Calculations on Vac_Si⁰ (site 1 of 2) in NbTi3Si4 (#47) (biaxial ε∥ = +1%, (001) plane in the ordered lattice's basis, cell size 32 atoms, μi at pure-element values) with DFT (PBE) (remark: doubtful: it includes the strain energy of another functional's geometry) yield a formation energy E_f of 1.8 eV.

With r2SCAN meta-GGA, we obtain for Vac_Cd⁰ (site 5 of 6) in Cd3S2Se (#8) (36-atom cell, chemical potentials of the pure elements) (remark: doubtful: it includes the strain energy of another functional's geometry) a formation energy E_f of 4.1 eV.

With r2SCAN meta-GGA, we obtain for Vac_As⁰ in rock-salt ScAs (supercell of 32 atoms, under scandium-rich conditions) a formation energy E_f of 0.2 eV.

With PET-OMat-S+D3(BJ) (machine-learned potential), we obtain for Vac_S⁰ (site 2 of 3) in ordered HfS1.5Se0.5 (#156) (24-atom cell, chemical potentials of the pure elements) a formation energy E_f of 4.0 eV.